[r2SCAN meta-GGA] AuAg3 in I4/mmm, Cu substituting for Au (Cu_Au), on 1 of 8 sublattice sites: unit-cell edge length a = 4.093 angstrom, c-axis lattice parameter = 8.200 angstrom, avg. dopant–NN distance (12 neighbors) = 2.851 angstrom, relative change in volume per atom = -0.964 %
[WC] akimotoite (magnesium metasilicate) in R-3, In substituting for Si (In_Si), on 1 of 8 sublattice sites: cell spin magnetic moment = 1 μ_B, maximum local spin moment = 0.101 μ_B
[HSE06 hybrid DFT] Ag7In2Ga2Sn in Cmmm, Pt substituting for Ag (Pt_Ag) (next to 8 Ag and 4 Sn), on 1 of 14 sublattice sites: substitution energy E_sub = -0.5 eV
[HSE06 hybrid DFT] Cd6SeTe5 in P1, I substituting for Se (I_Se), on 1 of 4 sublattice sites (remark: doubtful: it includes the strain energy of another functional's geometry): substitution energy E_sub = 1.3 eV